Calculated properties

When substitutional Al on the Ru site in amorphous Ru₃₇Ta₃₇N₂₆ (averaged over sites) is calculated with PBEsol on r2SCAN geometries (remark: not checked against measurements; a learned potential made the glass; only 1 site gave a value; sites were chosen for an easy hop of the host's atom), the E_b(solute–V_Ru), neighbouring pair, positive for attraction is 0.04 eV, the migration barrier into a neighboring Ru vacancy is 1.44 eV and the Q − Q_self for the vacancy hop, with Ru as the self-diffusing atom (barrier difference less binding) is -0.65 eV.
We ran PBEsol on Ir2P (Fm-3m) (remark: not checked against measurements; the lattice has imaginary phonons at 295 K in one or more functionals) and found that its ballistic-limit conductance per cross-sectional area, current crossing the (001) plane is 0.802 ×10¹⁵ S/m², its ballistic-limit conductance per cross-sectional area, current crossing the (110) plane is 0.828 ×10¹⁵ S/m², its ballistic-limit conductance per cross-sectional area, current crossing the (111) plane is 0.848 ×10¹⁵ S/m² and its orientation-averaged ballistic conductance per unit area is 0.824 ×10¹⁵ S/m².
We ran ωB97M-V/SMD//B3LYP-D4 on the first transition state in the aqueous cleavage of the Si-O bond of Si(OH)3-OH by NH3 (3 further explicit waters, etchant at 1 mol/L, associative path; at this point: Si-N forms) and found that its WBI(Si–O_leaving) is 0.68, its central Si atomic charge (IAO) is 1.90 e, its charge of the departing O atom in the intrinsic atomic orbital basis is -0.94 e and its Wiberg bond order of the Si–N bond being formed is 0.20.
When gaseous RuI2(CO) (name: carbonyldiiodoruthenium) is calculated with B2GP-PLYP-D3(BJ)//ωB97X-D3(BJ) (remark: the singlet is spin-contaminated, so the true gap may differ much), the singlet–triplet splitting ΔE_ST (singlet minus triplet, no ZPE) is 0.17 eV.
We ran rev-vdW-DF2 on the band of the antisymmetric C-F stretch of CF bonded to C and two F (mixed with the skeletal bend at C bonded to C and three F; the higher in wavenumber of 2 such; one mode per cell) at the reacting site after the step OH* + CF3COOH → O2CCF3* + H2O on OH-covered monoclinic HfO₂(1̄11) (2.3 terminal OH nm⁻², 2.3 bridging OH nm⁻²) (1.3 nm² supercell) (remark: such values missed their lab check in r2SCAN+rVV10; the product may have lower forms) and found that its harmonic normal-mode frequency is 1171 cm⁻¹.
We ran LDA on wurtzite AlN with 18.8% Zn on the cation sublattice compensated by V_N on 6.25% of N sites (fully relaxed Al₃₉Zn₉N₄₅ supercell, one special quasi-random structure) and found that its √(C_33^D/ρ) is 9.33 km/s.
When the Va_Si–Va_Si center in 4H-SiC (P6₃mc, hexagonal) (Si_k–Si_k site pair, M(q = 0) = 2 μ_B, M(q = -1) = 3 μ_B) is calculated with DD-r2SCAN (remark: the same atoms are lower as another defect; the spin is unsure; may be a broken-symmetry spin state), the offset ΔQ of the potential energy curve minima for charge states 0 and -1 is 0.92 amu^½ Å and the largest atom displacement on changing charge state, 0/-1 is 0.09 angstrom.
We ran B2GP-PLYP-D3(BJ)//ωB97X-D3(BJ) on the gas-phase dissociative ionization e⁻ + GaCl3(NHMe2) → GaCl2(NHMe2)⁺ + Cl + 2 e⁻ (remark: not checked against measurements) and found that its thermodynamic threshold energy at 0 K is 10.88 eV.
We ran HSE06 on r2SCAN geometries on an O atom (neighbours Ga at 1.81 Å (which has 5 O), Zn at 1.92 Å (4 O), Zn at 1.93 Å (4 O); 3.36 Å from the defect) at an O vacancy (charge 0; the missing O was bonded to 2 In and 1 Ga; nearest metals Ga at 1.2 Å, In at 1.8 Å, In at 2.6 Å, Ga at 3.3 Å and Zn at 3.6 Å) in low-density non-crystalline InGaZnO₄ (mass density 5.53 g/cm³) (remark: such values missed their lab check; a learned potential made the glass; the sign means little, as η is near 1) and found that its ¹⁷O quadrupolar coupling constant C_Q is 3.75 MHz and its η_Q is 0.97.
When the point defect Sc_In in ZB InP (electrically neutral) is calculated with r2SCAN + T-matrix and Boltzmann transport (remark: this method missed its lab check), the lattice thermal conductivity (LTC) with 1 × 10^17 defects/cm^3 at T = 300 K is 64.1 W/m·K, the phonon heat conductivity for 1 × 10¹⁸ defects per cubic centimetre at 300 K is 62.8 W/m·K, the lattice thermal conductivity at 300 K for a defect concentration of 1 × 10¹⁹ cm⁻³ is 53.3 W/m·K, the phonon thermal conductivity at 300 K and a defect density of 1 × 10²⁰ cm⁻³ is 27.9 W/m·K and the lattice thermal conductivity (LTC) with 1 × 10^21 defects/cm^3 at T = 300 K is 11.0 W/m·K.
We ran ωB97M-V//ωB97X-D3(BJ) on the gas-phase protolysis Ru(C2H5)Cp(CO)2 + CH3OH → Ru(C2H5)(CH3O)(CO)2 + CpH (remark: this method missed its lab check on activation energies; the saddle lies below the separated products; part of the path wasn't followed, so the barrier may be higher) and found that its activation enthalpy ΔH‡ at 298 K for the singlet pathway from isolated reactants is 135.3 kJ/mol.
When the gas-phase ion-pair formation e⁻ + Ru(CO)(PH3) → Ru(PH3)⁻ + CO⁺ + e⁻ is calculated with B2GP-PLYP-D3(BJ)//ωB97X-D3(BJ) (remark: not checked against measurements; a ground state's spin is unsure), the thermodynamic threshold energy at 0 K is 15.74 eV.
When a Ga atom (with a share of the trapped electrons; neighbours O at 1.88, 1.94, 1.95 and 2.14 Å; nearest metal In at 2.80 Å; 1.66 Å from the defect) at an O vacancy (charge 0; the missing O was bonded to 1 In, 1 Ga and 2 Zn; nearest metals Ga at 1.7 Å, In at 1.9 Å, Zn at 2.0 Å, Zn at 2.6 Å and Ga at 2.8 Å) in a-In–Ga–Zn–O with cation ratio In:Ga:Zn = 2:1:3 is calculated with r2SCAN (remark: such values missed their lab check; a learned potential made the glass; it may ionize in a larger cell), the gallium-71 quadrupolar coupling C_Q is -12.0 MHz and the η_Q is 0.53.
We ran r2SCAN+rVV10 on a (0001) slab in vacuum with 7 cation layers cleaved from bulk wurtzite AlN (space group P6_3mc) (OH⁻/H⁺ adsorbed on the positive/negative polar surface, 3 of each per 2×2 supercell of area 33 Å²) (remark: not checked against measurements) and found that its surface excess stress parallel to the cell edge of length 6.20 Å (positive values indicate tension) is 2.90 N/m, its diagonal component of the surface stress tensor perpendicular to the 6.20 Å lattice vector (tension taken as positive) is 3.07 N/m and its magnitude of the surface shear stress along the 6.20 Å cell edge is 0.29 N/m.
When polar o-HfO₂ with 3.12% of the cations replaced by Ba and 1.56% of the O sites left vacant as compensation (zero pressure, single Hf₃₁BaO₆₃ SQS realization, uniform (no nucleation or domain walls) switching via Pbcm with through-plane O displacement past the cations) is calculated with r2SCAN (remark: not checked against measurements), the polarisation switching barrier is 169.7 meV per formula unit, the total energy change on polarization reversal with the dopant configuration frozen is -0.1 meV per formula unit and the c-axis spontaneous polarization, half the polarization change on switching is 66.3 μC cm⁻².
When polar o-ZrO₂ with 6.25% of the cations replaced by Yb and 1.56% of the O sites left vacant as compensation (all stresses relaxed to zero, one SQS model Zr₃₀Yb₂O₆₃, homogeneous (not domain-wall) switching with polar and spacer layers swapped) is calculated with r2SCAN (remark: not checked against measurements), the polarisation switching barrier is 32.9 meV per formula unit, the total energy change on polarization reversal with the dopant configuration frozen is 13.9 meV per formula unit and the c-axis spontaneous polarization, half the polarization change on switching is 46.3 μC cm⁻².